Calculated properties

SiO$_2$(110) (I$\bar{4}$2d)/tetragonal BaTe$_3$(001) interface by r2SCAN+rVV10 with HSE06 band edges => valence offset (film less substrate) -3.51 eV, conduction offset (film less substrate) 2.94 eV